DFT results

YZrB4(11-20) in P6/mmm, no. 191, 8.0 Å film; PET-MAD-S 1.6 (machine-learned potential); surface energy 2.7 J/m2
GaSF in Pnnm, no. 58; HSE06+D3; lattice constant a 5.095 Å; lattice constant b 11.66 Å; lattice constant c 3.634 Å; density 3.715 g/cm³; mean distance to the nearest neighbour 1.942 Å; mean spacing of the layers 5.832 Å
BaMnP2S8 in P-3, (10-10) surface, 10.0 Å film; DFT-r2SCAN; largest spin moment on one atom 3.528 μB
Na2Li2CaBi2 in R-3m, (11-20) surface, 12.3 Å film; DFT-PBEsol; ionization potential 3.7 eV
Gd2CuS2Te2O14 in P-1, neutral O vacancy (site 7 of 7), 42-atom cell, from the pure elements; MACE-MPA-0+D3(BJ) (machine-learned potential); formation energy 3.1 eV
PdNb2S6 in C2/m, no. 12, titanium substituting for niobium (Ti_Nb), 1 in 6; DFT (LDA); density of states within about 0.4 eV of the Fermi level 0.221 states/eV per atom
Hf2O in Pnnm, no. 58; DFT-PBEsol; elastic Debye temperature 390.0 K
Ag8Al(001) in I4/mmm, no. 139, 6.1 Å film; DFT-PBEsol; work function 4.5 eV
M'-yttrium tantalate in P2/c, no. 13, gadolinium substituting for tantalum (Gd_Ta), 1 in 4; TASK; net spin moment of the cell 5 μB; largest spin moment on one atom 6.705 μB
LiRaFeF6(11-20) in P312, no. 149, 8.0 Å film; DFT-HSE06; surface energy 0.5 J/m2
delafossite copper indium oxide, germanium substituting for oxygen (Ge_O), 1 in 26; DFT-HSE06; lattice constant a 3.327 Å; lattice constant c 17.64 Å; mean distance from the doped site to its nearest neighbour 2.097 Å; change in volume per atom 2.744 %
Fe2Ni3Cu(110) in P4/mmm, no. 123, 7.0 Å film; DFT-r2SCAN; surface energy 2.4 J/m2
CsI2Br in Pnma, (010) surface, 13.1 Å film; DFT-HSE06; mean distance to the nearest neighbour 3.039 Å; distance between the film's outermost nuclei 10.97 Å; shortest distance between two atoms 2.801 Å
Sr2Mg6Sn3(10-10) in P-62m, no. 189, 7.5 Å film; DFT-HSE06; calculated band gap 0.0 eV
BaAgBiS3(001) in P21/m, no. 11, 8.8 Å film; DFT-HSE06; surface energy 0.3 J/m2
Ti2Pd2GaBi in I-42d, no. 122; DFT-PBEsol; calculated smallest direct gap 0.477 eV
Zn2HgBiI3 in Pm, no. 6; DFT-r2SCAN (remark: doubtful: the cell and its end members may not have kept one structure); energy of mixing from Hg3BiI3 and Zn3BiI3 in the Pm structure -4.924 meV/atom
lead polonide(110) in Fm-3m, no. 225, 9.3 Å film; DFT-HSE06 (remark: doubtful: it includes the strain energy of another functional's geometry); surface energy 0.2 J/m2
BaMg2Ag2Ga2(11-20) in R-3m, no. 166, 11.3 Å film; HISS; work function 3.7 eV
TiPdCuIn(110) in F-43m, no. 216, 11.1 Å film; MACE-MPA-0 (machine-learned potential); surface energy 1.2 J/m2
Au3CuIn2 in P4mm, Ga substituting for In (next to 6 Au and 4 Cu), 1 in 8; DFT-r2SCAN; substitution energy 0.1 eV
TaWMo2C4 in P3m1; DFT-PBEsol; elastic constant C33 883.9 GPa; elastic constant C44 234.9 GPa; Poisson's ratio (Hill average) 0.242; longitudinal speed of sound in a polycrystal 7.446 km/s; transverse speed of sound in a polycrystal 4.342 km/s; elastic Debye temperature 655.8 K
Ba2HfMoO6 in Fm-3m, no. 225, cesium substituting for barium (Cs_Ba), 1 in 8; mBEEF (remark: doubtful: it includes the strain energy of another functional's geometry); substitution energy 3.3 eV
Mn2Pt9Pd in P4/mmm, no. 123, neutral platinum vacancy (V_Pt) (site 1 of 4), 48-atom cell; DFT-r2SCAN (remark: doubtful); net spin moment of the cell 40.19 μB